{"formula": "NiSi", "sg": "Pnma", "case": "randomly placed W atoms on Ni sites, 6.2 per 100 lattice sites, or 12% of the Ni sites, atoms at rest, averaged over directions", "xc": "r2SCAN + Kubo-Greenwood on PBEsol geometries", "remark": "a cell changed shape, which a film might not allow", "residual electrical resistivity [μΩ·cm]": 148, "ρ_res/c (c = defect concentration) [μΩ cm per % of sites]": 24}
{"formula": "copper dialuminide", "sg": "I4/mcm", "case": "randomly distributed substitutional Mo on Al sites, 2.9 defects per 100 lattice sites, i.e. 4% of the Al sublattice, static lattice, directionally averaged", "xc": "PBEsol + Kubo-Greenwood", "residual electrical resistivity [μΩ·cm]": 49.9, "ρ_res/c (c = defect concentration) [μΩ cm per % of sites]": 17}